Within r²SCAN, AlSe (space group Pnnm, no. 58) is found to have a dimensionless Fröhlich parameter α (holes) of 1.04, a large hole polaron binding energy of 37.2 meV, a mean longitudinal optical phonon energy ħω_LO of 35 meV, a clamped-ion dielectric constant ε∞ for polaron modeling of 6.02 and a static dielectric constant ε0 in the Fröhlich polaron model of 8.7.